Relaxed structures from a DFT study of these cases, among others:
- the reaction HBr(g) → HBr(surface, split or whole) on a rearranged form of bare monoclinic HfO2(001), after adsorbing 0.9 HBr per nm²
- the reaction HBr(g) → HBr(surface, split or whole) on a rearranged form of bare monoclinic HfO2(001), after adsorbing 2.8 HBr per nm²
- the removal of one surface atom as H2O(g) on a rearranged form of bare monoclinic HfO2(001), after adsorbing 2.8 HBr per nm²
- the reaction HBr(g) → HBr(surface, split or whole) on a rearranged form of bare monoclinic HfO2(001), after adsorbing 5.7 HBr per nm²
- the removal of one surface atom as HfBr4(g) on a rearranged form of bare monoclinic HfO2(001), after adsorbing 5.7 HBr per nm²
- the removal of one surface atom as H2O(g) on a rearranged form of bare monoclinic HfO2(001), after adsorbing 5.7 HBr per nm²
- the reaction HBr(g) → HBr(surface, split or whole) on a rearranged form of bare monoclinic HfO2(001), after adsorbing 8.5 HBr per nm²
- the removal of one surface atom as HfBr4(g) on a rearranged form of bare monoclinic HfO2(001), after adsorbing 8.5 HBr per nm²

They can include metastable forms and reference structures, such as a clean host or a free molecule. Learned potentials proposed many of the starting structures, and made any amorphous part.

The starting surface (32 Hf and 64 O atoms), relaxed in r2SCAN+rVV10 with the first 24 atoms held:
96
Lattice="10.179 0 0 0 10.3684 0 0 0 29" pbc="T T F"
O 4.043 3.686 2
O 9.132 3.686 2
O 4.043 8.87 2
O 9.132 8.87 2
O 1.29 1.035 2.263
O 6.38 1.035 2.263
O 1.29 6.219 2.263
O 6.38 6.219 2.263
Hf 2.806 4.949 2.895
Hf 7.896 4.949 2.895
Hf 2.806 10.133 2.895
Hf 7.896 10.133 2.895
Hf 0.106 2.399 3.099
Hf 5.196 2.399 3.099
Hf 0.106 7.583 3.099
Hf 5.196 7.583 3.099
O 1.55 3.67 3.667
O 6.64 3.67 3.667
O 1.55 8.854 3.667
O 6.64 8.854 3.667
O 3.633 1.3 3.998
O 8.723 1.3 3.998
O 3.633 6.484 3.998
O 8.723 6.484 3.998
O 3.925 3.966 4.595
O 9.014 3.966 4.595
O 3.937 9.151 4.557
O 9.026 9.151 4.556
O 0.875 1.594 4.997
O 5.965 1.594 4.997
O 0.869 6.773 4.986
O 5.959 6.773 4.986
Hf 2.493 7.964 5.444
Hf 7.583 7.964 5.444
Hf 2.469 2.808 5.477
Hf 7.558 2.808 5.477
Hf 4.747 0.218 5.812
Hf 9.836 0.219 5.812
Hf 4.756 5.409 5.829
Hf 9.846 5.408 5.829
O 1.223 4.148 6.314
O 6.313 4.149 6.313
O 1.236 9.342 6.274
O 6.326 9.341 6.275
O 3.183 6.445 6.695
O 8.274 6.446 6.695
O 3.172 1.284 6.752
O 8.26 1.284 6.752
O 3.626 9.007 7.087
O 8.717 9.008 7.087
O 3.563 3.8 7.204
O 8.652 3.801 7.203
O 0.413 0.971 7.693
O 5.503 0.971 7.693
O 0.489 6.194 7.661
O 5.579 6.195 7.661
Hf 2.091 10.116 8.042
Hf 7.183 10.116 8.043
Hf 2.064 4.952 8.104
Hf 7.152 4.951 8.104
Hf 4.263 2.328 8.523
Hf 9.352 2.329 8.524
Hf 4.437 7.667 8.462
Hf 9.525 7.665 8.46
O 0.646 3.683 8.958
O 5.735 3.682 8.958
O 0.97 8.771 8.955
O 6.06 8.772 8.957
O 2.939 6.476 9.289
O 8.028 6.476 9.289
O 2.597 1.28 9.399
O 7.686 1.28 9.399
O 3.395 9.129 9.678
O 8.484 9.13 9.676
O 3.014 3.944 9.866
O 8.103 3.944 9.865
O 4.985 1.556 10.426
O 10.075 1.557 10.426
O 0.175 6.888 10.383
O 5.265 6.889 10.386
Hf 1.948 7.865 10.717
Hf 7.04 7.864 10.718
Hf 1.347 2.931 10.828
Hf 6.436 2.93 10.828
Hf 4.041 5.418 10.944
Hf 9.131 5.417 10.943
Hf 3.34 0.433 11.104
Hf 8.431 0.433 11.105
O 0.302 4.245 11.789
O 5.393 4.247 11.788
O 2.037 9.464 11.838
O 7.13 9.464 11.839
O 2.797 6.502 11.925
O 7.886 6.5 11.925
O 2.524 1.913 12.028
O 7.615 1.914 12.028

The starting surface (32 Hf and 64 O atoms), relaxed in r2SCAN+rVV10 with the first 24 atoms held:
96
Lattice="10.179 0 0 0 10.3684 0 0 0 29" pbc="T T F"
O 4.043 3.686 2
O 9.132 3.686 2
O 4.043 8.87 2
O 9.132 8.87 2
O 1.29 1.035 2.263
O 6.38 1.035 2.263
O 1.29 6.219 2.263
O 6.38 6.219 2.263
Hf 2.806 4.949 2.895
Hf 7.896 4.949 2.895
Hf 2.806 10.133 2.895
Hf 7.896 10.133 2.895
Hf 0.106 2.399 3.099
Hf 5.196 2.399 3.099
Hf 0.106 7.583 3.099
Hf 5.196 7.583 3.099
O 1.55 3.67 3.667
O 6.64 3.67 3.667
O 1.55 8.854 3.667
O 6.64 8.854 3.667
O 3.633 1.3 3.998
O 8.723 1.3 3.998
O 3.633 6.484 3.998
O 8.723 6.484 3.998
O 3.925 3.964 4.594
O 9.014 3.964 4.594
O 3.925 9.148 4.594
O 9.014 9.148 4.594
O 0.877 1.595 4.982
O 5.967 1.595 4.982
O 0.877 6.78 4.982
O 5.967 6.78 4.982
Hf 2.462 2.814 5.472
Hf 7.551 2.814 5.473
Hf 2.462 7.998 5.473
Hf 7.551 7.998 5.473
Hf 4.747 0.236 5.815
Hf 9.836 0.237 5.815
Hf 4.746 5.421 5.815
Hf 9.836 5.42 5.815
O 1.227 4.172 6.295
O 6.316 4.173 6.296
O 1.227 9.357 6.295
O 6.316 9.357 6.295
O 3.203 1.322 6.723
O 8.292 1.322 6.723
O 3.203 6.506 6.724
O 8.293 6.506 6.723
O 3.585 3.864 7.212
O 8.675 3.864 7.212
O 3.585 9.048 7.213
O 8.675 9.049 7.212
O 0.472 1.014 7.641
O 5.561 1.014 7.641
O 0.472 6.198 7.641
O 5.561 6.199 7.641
Hf 2.042 4.949 8.121
Hf 7.132 4.95 8.121
Hf 2.042 10.134 8.122
Hf 7.131 10.134 8.121
Hf 4.326 2.373 8.463
Hf 9.416 2.372 8.463
Hf 4.327 7.557 8.463
Hf 9.416 7.557 8.463
O 0.82 3.592 8.954
O 5.909 3.593 8.954
O 0.82 8.777 8.955
O 5.909 8.777 8.954
O 2.863 1.225 9.341
O 7.954 1.223 9.341
O 2.865 6.407 9.341
O 7.952 6.409 9.341
O 3.153 3.889 9.938
O 8.242 3.89 9.938
O 3.152 9.074 9.939
O 8.242 9.073 9.938
O 0.148 1.518 10.269
O 5.238 1.519 10.269
O 0.148 6.703 10.269
O 5.237 6.702 10.269
Hf 1.591 2.789 10.838
Hf 6.677 2.793 10.838
Hf 1.588 7.977 10.839
Hf 6.681 7.973 10.838
Hf 3.982 0.239 11.041
Hf 9.067 0.242 11.04
Hf 3.978 5.426 11.04
Hf 9.071 5.423 11.041
O 0.407 4.152 11.674
O 5.492 4.154 11.674
O 0.403 9.338 11.675
O 5.497 9.337 11.674
O 2.744 1.5 11.936
O 7.832 1.505 11.935
O 2.742 6.689 11.936
O 7.834 6.685 11.936

The surface at one coverage (1 Br, 1 H, 32 Hf and 64 O atoms), relaxed in r2SCAN+rVV10 with the first 24 atoms held:
98
Lattice="10.179 0 0 0 10.3684 0 0 0 29" pbc="T T F"
O 4.043 3.686 2
O 9.132 3.686 2
O 4.043 8.87 2
O 9.132 8.87 2
O 1.29 1.035 2.263
O 6.38 1.035 2.263
O 1.29 6.219 2.263
O 6.38 6.219 2.263
Hf 2.806 4.949 2.895
Hf 7.896 4.949 2.895
Hf 2.806 10.133 2.895
Hf 7.896 10.133 2.895
Hf 0.106 2.399 3.099
Hf 5.196 2.399 3.099
Hf 0.106 7.583 3.099
Hf 5.196 7.583 3.099
O 1.55 3.67 3.667
O 6.64 3.67 3.667
O 1.55 8.854 3.667
O 6.64 8.854 3.667
O 3.633 1.3 3.998
O 8.723 1.3 3.998
O 3.633 6.484 3.998
O 8.723 6.484 3.998
O 3.926 3.962 4.591
O 9.013 3.968 4.594
O 3.935 9.149 4.56
O 9.02 9.151 4.569
O 0.876 1.595 4.995
O 5.967 1.588 4.993
O 0.869 6.776 4.984
O 5.969 6.768 4.975
Hf 2.468 2.81 5.479
Hf 7.552 2.81 5.471
Hf 2.486 7.972 5.45
Hf 7.573 7.973 5.453
Hf 4.743 0.218 5.813
Hf 9.837 0.225 5.817
Hf 4.752 5.413 5.817
Hf 9.839 5.415 5.826
O 1.218 4.155 6.311
O 6.312 4.154 6.318
O 1.231 9.341 6.285
O 6.309 9.322 6.302
O 3.174 1.281 6.748
O 8.274 1.309 6.735
O 3.178 6.443 6.686
O 8.286 6.475 6.717
O 3.624 9.008 7.098
O 8.704 9.031 7.121
O 3.567 3.806 7.197
O 8.655 3.842 7.199
O 5.585 6.214 7.63
O 0.43 0.995 7.684
O 5.516 0.979 7.679
O 0.491 6.215 7.657
Hf 2.083 4.97 8.091
Hf 7.124 4.956 8.114
Hf 2.087 10.114 8.067
Hf 7.158 10.12 8.07
Hf 4.259 2.313 8.525
Hf 9.383 2.38 8.475
Hf 9.503 7.646 8.454
Hf 4.448 7.671 8.473
O 0.68 3.719 8.967
O 5.767 3.663 8.962
O 0.899 8.799 8.968
O 6.025 8.803 9.041
O 2.953 6.474 9.289
O 7.985 6.504 9.325
O 2.627 1.272 9.397
O 7.801 1.283 9.355
O 3.344 9.094 9.67
O 8.372 9.147 9.72
O 3.067 3.947 9.854
O 8.138 3.916 9.865
O 5.361 6.76 10.31
O 4.995 1.546 10.366
O 0.002 1.587 10.396
O 0.149 6.859 10.371
Hf 1.915 7.85 10.712
Hf 6.462 2.838 10.81
Hf 1.465 2.932 10.822
Hf 7.059 7.81 10.79
Hf 9.154 5.356 10.947
Hf 8.71 0.427 11.022
Hf 4.09 5.395 10.952
Hf 3.373 0.335 11.165
O 1.846 9.518 11.728
O 0.348 4.215 11.783
O 5.415 4.16 11.774
O 7.825 6.366 11.928
O 2.836 6.515 11.906
O 7.61 1.676 11.97
O 2.595 1.894 12.035
O 8.275 9.102 12.169
Br 5.231 9.237 12.476
H 8.091 9.07 13.112

The surface at one coverage (3 Br, 3 H, 32 Hf and 64 O atoms), relaxed in r2SCAN+rVV10 with the first 24 atoms held:
102
Lattice="10.179 0 0 0 10.3684 0 0 0 29" pbc="T T F"
O 4.043 3.686 2
O 9.132 3.686 2
O 4.043 8.87 2
O 9.132 8.87 2
O 1.29 1.035 2.263
O 6.38 1.035 2.263
O 1.29 6.219 2.263
O 6.38 6.219 2.263
Hf 2.806 4.949 2.895
Hf 7.896 4.949 2.895
Hf 2.806 10.133 2.895
Hf 7.896 10.133 2.895
Hf 0.106 2.399 3.099
Hf 5.196 2.399 3.099
Hf 0.106 7.583 3.099
Hf 5.196 7.583 3.099
O 1.55 3.67 3.667
O 6.64 3.67 3.667
O 1.55 8.854 3.667
O 6.64 8.854 3.667
O 3.633 1.3 3.998
O 8.723 1.3 3.998
O 3.633 6.484 3.998
O 8.723 6.484 3.998
O 3.93 3.965 4.592
O 9.007 3.957 4.596
O 9.014 9.14 4.571
O 3.928 9.152 4.578
O 0.895 6.754 4.945
O 0.889 1.575 4.986
O 5.966 1.594 4.993
O 5.976 6.767 4.963
Hf 2.466 2.813 5.471
Hf 7.541 2.821 5.486
Hf 2.482 7.97 5.451
Hf 7.552 7.992 5.472
Hf 4.736 0.234 5.828
Hf 9.839 0.214 5.806
Hf 4.764 5.419 5.821
Hf 9.837 5.426 5.792
O 1.202 4.151 6.298
O 6.318 4.168 6.34
O 1.189 9.274 6.332
O 6.297 9.336 6.327
O 3.179 1.314 6.746
O 8.285 1.302 6.729
O 3.227 6.494 6.703
O 8.294 6.478 6.721
O 8.69 9.037 7.123
O 3.598 9.051 7.138
O 8.649 3.849 7.229
O 3.556 3.854 7.192
O 0.529 6.264 7.551
O 5.633 6.269 7.598
O 0.439 0.964 7.656
O 5.536 1.035 7.66
Hf 2.022 4.949 8.093
Hf 7.162 5.007 8.14
Hf 2.031 10.061 8.113
Hf 7.18 10.186 8.091
Hf 4.401 7.64 8.448
Hf 9.531 7.644 8.422
Hf 9.396 2.342 8.472
Hf 4.255 2.353 8.484
O 0.733 3.634 8.948
O 5.753 3.749 8.968
O 0.854 8.796 9.111
O 5.954 8.874 9.052
O 2.937 6.419 9.285
O 2.692 1.208 9.364
O 7.779 1.394 9.355
O 8.012 6.609 9.355
O 8.333 9.26 9.687
O 3.293 8.99 9.757
O 3.086 3.845 9.852
O 8.19 4.034 9.945
O 0.307 6.548 10.116
O 5.366 6.722 10.196
O 0.009 1.49 10.297
O 5.054 1.565 10.314
Hf 6.978 7.903 10.635
Hf 6.592 2.824 10.732
Hf 1.487 2.766 10.799
Hf 4.197 5.272 10.847
Hf 1.911 7.64 10.823
Hf 3.6 0.309 11.064
Hf 9.294 5.386 11.142
Hf 8.762 0.391 11.224
O 0.343 4.025 11.754
O 5.628 4.233 11.757
O 2.03 9.437 11.844
O 7.519 6.213 11.93
O 3.038 6.397 11.879
O 7.492 1.604 11.972
O 2.704 1.756 11.973
O 8.223 8.872 12.034
H 6.799 5.551 12.062
Br 5.275 9.196 12.498
H 1.454 9.761 12.572
H 8.38 8.613 12.95
Br 0.257 6.98 13.092
Br 10.09 0.616 13.468

The surface at one coverage (6 Br, 6 H, 32 Hf and 64 O atoms), relaxed in r2SCAN+rVV10 with the first 24 atoms held:
108
Lattice="10.179 0 0 0 10.3684 0 0 0 29" pbc="T T F"
O 4.043 3.686 2
O 9.132 3.686 2
O 4.043 8.87 2
O 9.132 8.87 2
O 1.29 1.035 2.263
O 6.38 1.035 2.263
O 1.29 6.219 2.263
O 6.38 6.219 2.263
Hf 2.806 4.949 2.895
Hf 7.896 4.949 2.895
Hf 2.806 10.133 2.895
Hf 7.896 10.133 2.895
Hf 0.106 2.399 3.099
Hf 5.196 2.399 3.099
Hf 0.106 7.583 3.099
Hf 5.196 7.583 3.099
O 1.55 3.67 3.667
O 6.64 3.67 3.667
O 1.55 8.854 3.667
O 6.64 8.854 3.667
O 3.633 1.3 3.998
O 8.723 1.3 3.998
O 3.633 6.484 3.998
O 8.723 6.484 3.998
O 3.945 3.965 4.548
O 9.023 3.958 4.545
O 3.94 9.145 4.58
O 9.012 9.168 4.598
O 0.852 1.613 5.022
O 5.969 1.58 4.992
O 0.867 6.799 5.002
O 5.965 6.774 4.991
Hf 2.498 2.79 5.438
Hf 7.576 2.8 5.455
Hf 2.48 7.986 5.458
Hf 7.561 7.991 5.466
Hf 4.78 0.199 5.83
Hf 4.752 5.396 5.818
Hf 9.837 5.386 5.796
Hf 9.822 0.241 5.857
O 1.26 4.176 6.241
O 1.268 9.408 6.241
O 6.323 4.148 6.296
O 6.324 9.319 6.335
O 3.199 1.269 6.742
O 3.161 6.46 6.734
O 8.277 6.474 6.711
O 8.255 1.31 6.778
O 3.609 3.805 7.074
O 8.724 3.851 7.077
O 3.609 8.985 7.177
O 8.689 9.023 7.184
O 5.577 0.981 7.662
O 0.406 6.107 7.674
O 5.501 6.167 7.672
O 0.418 0.945 7.762
Hf 2.076 4.958 8.023
Hf 2.049 10.121 8.049
Hf 7.197 4.958 8.075
Hf 7.177 10.118 8.163
Hf 4.353 2.384 8.418
Hf 9.377 7.517 8.45
Hf 9.335 2.455 8.525
Hf 4.312 7.531 8.509
O 0.923 8.609 8.779
O 0.837 3.607 8.914
O 5.783 3.724 8.953
O 5.893 8.758 9.033
O 7.719 6.589 9.246
O 2.813 1.262 9.381
O 2.757 6.439 9.402
O 7.916 1.209 9.456
O 8.152 3.827 9.572
O 3.22 3.92 9.601
O 3.209 9.124 9.82
O 8.284 9.105 9.833
O 5.259 1.543 10.25
O 5.096 6.722 10.444
O 10.123 6.895 10.37
O 10.146 1.852 10.48
Hf 1.774 2.694 10.555
Hf 6.634 3.035 10.723
Hf 6.841 7.765 10.664
Hf 1.57 8.131 10.711
H 9.673 6.246 10.932
Hf 4.032 0.188 11.021
Hf 3.719 5.346 11.043
Hf 9.019 0.293 11.12
O 0.534 9.661 11.21
O 5.656 9.382 11.58
O 4.956 3.789 11.703
O 2.964 1.621 11.943
O 2.304 6.612 11.913
O 7.659 1.711 12.003
O 2.252 4.029 11.992
Br 7.591 5.362 12.154
H 5.857 9.447 12.527
H 7.321 1.636 12.913
H 2.355 6.645 12.878
Br 8.175 8.653 12.925
O 10.007 0.851 13.141
Br 2.915 9.239 13.138
Hf 3.597 3.087 13.213
H 0.666 0.372 13.259
H 10.089 1.673 13.645
Br 4.243 5.555 14.021
Br 5.409 1.456 14.167
Br 1.903 2.676 15.077

The surface at one coverage (9 Br, 9 H, 32 Hf and 64 O atoms), relaxed in r2SCAN+rVV10 with the first 24 atoms held:
114
Lattice="10.179 0 0 0 10.3684 0 0 0 29" pbc="T T F"
O 4.043 3.686 2
O 9.132 3.686 2
O 4.043 8.87 2
O 9.132 8.87 2
O 1.29 1.035 2.263
O 6.38 1.035 2.263
O 1.29 6.219 2.263
O 6.38 6.219 2.263
Hf 2.806 4.949 2.895
Hf 7.896 4.949 2.895
Hf 2.806 10.133 2.895
Hf 7.896 10.133 2.895
Hf 0.106 2.399 3.099
Hf 5.196 2.399 3.099
Hf 0.106 7.583 3.099
Hf 5.196 7.583 3.099
O 1.55 3.67 3.667
O 6.64 3.67 3.667
O 1.55 8.854 3.667
O 6.64 8.854 3.667
O 3.633 1.3 3.998
O 8.723 1.3 3.998
O 3.633 6.484 3.998
O 8.723 6.484 3.998
O 9.029 9.147 4.543
O 3.926 3.964 4.592
O 9.014 3.968 4.601
O 3.938 9.145 4.558
O 0.874 1.604 4.989
O 5.965 1.597 4.988
O 0.87 6.777 4.998
O 5.966 6.774 4.992
Hf 2.475 7.996 5.448
Hf 2.466 2.807 5.473
Hf 7.56 2.803 5.471
Hf 7.577 7.992 5.45
Hf 4.752 0.218 5.812
Hf 9.83 0.217 5.798
Hf 4.759 5.405 5.821
Hf 9.841 5.415 5.843
O 1.23 4.16 6.316
O 6.324 4.162 6.301
O 1.242 9.372 6.266
O 6.336 9.353 6.277
O 3.173 1.294 6.737
O 8.275 1.29 6.722
O 3.19 6.482 6.744
O 8.275 6.495 6.765
O 3.581 9.027 7.096
O 8.729 9.039 7.072
O 3.591 3.837 7.201
O 8.678 3.835 7.217
O 0.437 0.994 7.662
O 5.516 0.983 7.651
O 0.458 6.167 7.667
O 5.559 6.177 7.656
Hf 2.042 4.946 8.122
Hf 7.145 4.921 8.123
Hf 2.073 10.175 8.055
Hf 7.198 10.155 8.073
Hf 4.274 7.558 8.401
Hf 9.387 2.342 8.509
Hf 4.348 2.367 8.486
Hf 9.388 7.6 8.46
O 0.839 8.777 8.914
O 5.786 8.868 8.893
O 5.947 3.548 8.953
O 0.831 3.577 8.999
O 7.746 1.395 9.283
O 2.786 1.323 9.396
O 7.868 6.399 9.426
O 2.757 6.509 9.397
O 8.195 9.004 9.56
O 3.195 9.158 9.667
O 3.199 3.961 9.85
O 8.298 3.926 9.939
O 5.122 6.758 10.215
O 0.051 1.604 10.322
O 0.056 6.727 10.276
O 5.153 1.53 10.359
Hf 6.761 7.923 10.465
Hf 6.832 2.623 10.719
Hf 1.728 2.731 10.729
Hf 1.686 7.99 10.677
H 10.052 0.753 10.77
Hf 3.982 0.062 11.105
Hf 3.918 5.452 11.128
Hf 9.059 5.452 11.17
O 5.542 4.175 11.429
H 7.971 0.339 11.594
O 0.325 4.02 11.611
O 5.762 9.31 11.611
O 2.303 1.007 11.817
O 2.221 6.343 11.831
O 7.656 1.147 12.029
O 7.666 6.782 11.96
O 3.032 8.833 12.121
Br 10.105 9.301 12.071
H 5.727 4.294 12.379
H 0.548 4.173 12.551
H 5.863 9.262 12.58
H 1.988 0.843 12.72
H 1.787 6.223 12.707
H 3.407 8.275 12.826
H 7.627 6.941 12.915
Br 2.909 3.659 13.024
Br 7.672 3.76 13.279
Br 4.857 6.536 13.465
Br 4.888 0.958 13.665
Br 10.032 6.098 13.72
Hf 7.684 1.145 14.17
Br 10.162 1.49 14.503
Br 7.586 9.042 14.59
Br 6.941 2.066 16.347

The surface at one coverage (9 Br, 9 H, 32 Hf and 64 O atoms), relaxed in r2SCAN+rVV10 with the first 24 atoms held:
114
Lattice="10.179 0 0 0 10.3684 0 0 0 29" pbc="T T F"
O 4.043 3.686 2
O 9.132 3.686 2
O 4.043 8.87 2
O 9.132 8.87 2
O 1.29 1.035 2.263
O 6.38 1.035 2.263
O 1.29 6.219 2.263
O 6.38 6.219 2.263
Hf 2.806 4.949 2.895
Hf 7.896 4.949 2.895
Hf 2.806 10.133 2.895
Hf 7.896 10.133 2.895
Hf 0.106 2.399 3.099
Hf 5.196 2.399 3.099
Hf 0.106 7.583 3.099
Hf 5.196 7.583 3.099
O 1.55 3.67 3.667
O 6.64 3.67 3.667
O 1.55 8.854 3.667
O 6.64 8.854 3.667
O 3.633 1.3 3.998
O 8.723 1.3 3.998
O 3.633 6.484 3.998
O 8.723 6.484 3.998
O 9.027 3.962 4.537
O 3.945 3.959 4.552
O 3.939 9.15 4.581
O 9.011 9.163 4.587
O 0.849 1.613 5.027
O 5.968 1.573 5.004
O 0.873 6.799 4.998
O 5.968 6.769 4.976
Hf 2.497 2.79 5.444
Hf 7.579 2.796 5.445
Hf 2.479 7.994 5.465
Hf 7.569 7.978 5.465
Hf 4.771 0.197 5.845
Hf 4.758 5.394 5.806
Hf 9.846 5.39 5.789
Hf 9.821 0.226 5.856
O 1.268 4.186 6.245
O 6.332 4.15 6.279
O 1.252 9.391 6.264
O 6.309 9.295 6.36
O 3.19 1.266 6.726
O 3.179 6.458 6.74
O 8.287 6.455 6.689
O 8.228 1.291 6.792
O 3.603 3.801 7.102
O 8.729 3.825 7.053
O 3.602 8.993 7.157
O 8.695 9.005 7.152
O 5.554 6.198 7.621
O 5.529 0.951 7.724
O 0.434 6.137 7.672
O 0.38 0.931 7.751
Hf 2.063 4.946 8.036
Hf 7.221 4.976 8.033
Hf 7.16 10.1 8.148
Hf 2.07 10.178 8.062
Hf 4.316 2.383 8.479
Hf 9.296 2.417 8.5
Hf 4.329 7.522 8.459
Hf 9.456 7.579 8.483
O 0.796 3.571 8.871
O 5.808 3.735 8.94
O 0.97 8.696 8.892
O 5.9 8.764 9.104
O 7.797 6.602 9.226
O 2.695 1.361 9.326
O 2.744 6.485 9.387
O 7.746 1.269 9.48
O 8.205 3.868 9.535
O 3.198 3.919 9.647
O 3.268 9.123 9.748
O 8.368 9.114 9.733
O 5.113 6.67 10.307
H 3.87 9.685 10.253
O 5.178 1.719 10.382
O 0.046 6.939 10.413
O 10.046 1.786 10.472
Hf 1.649 2.653 10.517
Hf 6.829 7.677 10.626
Hf 6.743 3.111 10.692
Hf 1.698 8.109 10.806
Hf 3.667 5.385 11.019
H 9.755 6.303 10.984
Hf 8.745 0.28 11.125
H 4.581 1.62 11.145
O 0.447 9.691 11.319
O 1.803 4.365 11.643
O 5.159 4.121 11.744
O 7.254 9.293 11.913
O 2.621 6.736 12.01
O 7.606 1.892 12.09
Br 7.93 5.479 12.1
H 0.796 10.077 12.136
O 2.741 9.053 12.43
H 1.485 4.54 12.541
H 2.798 10.009 12.641
Br 2.771 1.706 12.748
H 5.317 4.08 12.719
H 6.911 9.31 12.821
O 9.263 0.417 13.192
Br 5.425 7.321 13.417
H 9.554 9.994 13.682
Hf 2.812 7.593 13.93
Br 0.191 7.697 13.934
Hf 7.972 1.826 14.068
Br 5.97 3.282 14.685
Br 9.824 3.279 14.829
Br 2.825 5.215 14.85
Br 7.186 10.267 15.461
Br 3.196 9.257 15.745

The surface at one coverage (12 Br, 12 H, 32 Hf and 64 O atoms), relaxed in r2SCAN+rVV10 with the first 24 atoms held:
120
Lattice="10.179 0 0 0 10.3684 0 0 0 29" pbc="T T F"
O 4.043 3.686 2
O 9.132 3.686 2
O 4.043 8.87 2
O 9.132 8.87 2
O 1.29 1.035 2.263
O 6.38 1.035 2.263
O 1.29 6.219 2.263
O 6.38 6.219 2.263
Hf 2.806 4.949 2.895
Hf 7.896 4.949 2.895
Hf 2.806 10.133 2.895
Hf 7.896 10.133 2.895
Hf 0.106 2.399 3.099
Hf 5.196 2.399 3.099
Hf 0.106 7.583 3.099
Hf 5.196 7.583 3.099
O 1.55 3.67 3.667
O 6.64 3.67 3.667
O 1.55 8.854 3.667
O 6.64 8.854 3.667
O 3.633 1.3 3.998
O 8.723 1.3 3.998
O 3.633 6.484 3.998
O 8.723 6.484 3.998
O 3.934 3.969 4.561
O 9.024 3.961 4.577
O 3.935 9.145 4.577
O 9.023 9.153 4.561
O 0.862 1.613 5
O 5.955 1.607 5.013
O 0.866 6.791 5.013
O 5.951 6.797 5
Hf 2.484 2.802 5.449
Hf 7.574 7.986 5.449
Hf 7.563 2.818 5.476
Hf 2.474 8.003 5.476
Hf 4.766 0.201 5.826
Hf 9.825 0.229 5.808
Hf 4.736 5.413 5.808
Hf 9.856 5.385 5.826
O 1.247 4.158 6.298
O 6.352 4.227 6.251
O 6.337 9.342 6.298
O 1.262 9.411 6.251
O 3.191 1.281 6.72
O 8.253 1.29 6.75
O 3.164 6.474 6.75
O 8.281 6.465 6.72
O 3.607 3.823 7.115
O 8.696 9.007 7.115
O 8.693 3.827 7.165
O 3.604 9.011 7.166
O 5.515 0.942 7.7
O 0.414 0.971 7.675
O 0.425 6.126 7.7
O 5.503 6.155 7.675
Hf 2.096 4.977 8.09
Hf 7.165 5.003 8.069
Hf 2.076 10.187 8.069
Hf 7.185 10.161 8.09
Hf 4.284 2.362 8.437
Hf 9.373 7.546 8.437
Hf 9.423 2.373 8.511
Hf 4.333 7.557 8.511
O 5.987 3.505 8.825
O 0.898 8.689 8.825
O 0.834 3.641 8.997
O 5.924 8.826 8.997
O 2.647 1.425 9.278
O 7.737 6.609 9.278
O 7.871 1.285 9.422
O 2.781 6.469 9.422
O 8.27 3.942 9.742
O 3.291 3.973 9.692
O 3.18 9.126 9.743
O 8.381 9.157 9.691
O 0.05 1.638 10.365
O 5.036 1.738 10.388
H 8.892 4.34 10.405
O 5.14 6.823 10.365
O 10.125 6.922 10.388
H 3.802 9.524 10.405
Hf 1.772 2.738 10.653
Hf 6.671 2.882 10.695
Hf 6.861 7.922 10.653
Hf 1.582 8.066 10.695
H 4.848 0.942 10.929
H 9.938 6.126 10.929
Hf 9.042 0.165 11.117
Hf 3.952 5.349 11.117
O 5.703 4.372 11.467
O 0.614 9.556 11.467
H 1.659 0.35 12.048
O 7.613 1.53 11.959
H 6.748 5.534 12.048
O 2.524 6.714 11.959
O 2.233 1.166 12.063
O 2.877 3.805 12.133
Br 10.082 4.247 12.142
O 7.323 6.35 12.063
O 7.966 8.989 12.133
Br 4.993 9.431 12.142
H 2.648 1.268 12.946
H 7.563 1.661 12.925
H 7.738 6.453 12.946
H 2.473 6.845 12.925
H 2.464 3.95 13.01
H 7.554 9.134 13.01
Br 9.839 0.909 13.948
Br 4.75 6.093 13.948
Br 6.971 3.42 14.513
Br 1.881 8.604 14.514
Br 4.007 1.401 14.825
Br 9.096 6.585 14.825
Br 2.029 4.338 15.246
Br 7.119 9.522 15.246
Hf 4.54 3.827 15.283
Hf 9.63 9.011 15.284
Br 4.981 4.166 17.651
Br 10.07 9.35 17.651
